DFT results

[DFT (PBEsol)] La₂Hf₂O₇ pyrochlore (remark: without LO-TO splitting): highest optical phonon frequency at Γ = 747 cm⁻¹; vs measured: highest zone-centre phonon = 755 cm⁻¹ (pyrochlore, powder, highest Raman-active mode, F2g, Raman spectroscopy)
[DFT (r2SCAN)] ErRh₂CuB [P4/mmm]: mean atomic volume = 14.1 Å3/atom
[r2SCAN+rVV10] RbLaSi(CN₂)₄ [I4̄], (110) surface plane (remark: perhaps lowered by a distortion): surface energy = 0.72 J/m²
[DFT (r2SCAN)] Fe₅Co₆Al [P3̄m1]: D_calc = 7.98 g/cm³, E_hull (compound itself excluded from the hull) = -3 meV per atom, cohesive energy of the solid = 4.89 eV atom⁻¹, electronic DOS g(EF) = 0.19 per eV per atom